Q: What does HSE06 give for the V_Sr⁰ defect in hexagonal SrPd3Au2 in P6/mmm (36-atom cell, μi = μi(pure element)) (remark: doubtful: it includes the strain energy of another functional's geometry)?
A: The formation energy E_f is 4.66 eV.